Calculated properties

## MnPt2O6 (Pnnm, no. 58)
r2SCAN+U results
largest local moment: 2.72 μB
magnetization: 0.38 T
energy of the lowest non-ferromagnetic order relative to the ferromagnetic state: 6 meV per magnetic atom

## Cd2SnGeN4 (I-4)
r2SCAN results
magnetic moment: 0.0 μB per atom